| crystal | case | theory | remark | average bond length around Mg [Å] | Mg offset from the regular lattice position [Å] | mean radius R$_{1}$ of the replaced atom's first coordination shell in the dopant-free host [Å] |
|---|---|---|---|---|---|---|
| BP (space group F-43m) doped with Mg to 1.3×10²¹ cm⁻³ (3.12% substitution of B) | ordered neutral dopants, r2SCAN lattice parameters of the pristine host, site symmetry -43m | DFT-r2SCAN | not checked against measurements | 2.268 | 0.00 | 1.964 |